Calculations on ordered In₀.₂₅Ga₀.₅Al₀.₂₅Sb (space group P1) (P1 chemical order, 56% hetero-pairs) with rSCAN yield a theoretical band gap of 0.2 eV.

With PBE0@PBE, we obtain for ordered Mg₀.₅Cd₀.₅S₀.₅Te₀.₅ (space group R3m) (biaxially strained by -1% in the (11-20) plane) a theoretical band gap of 2.1 eV.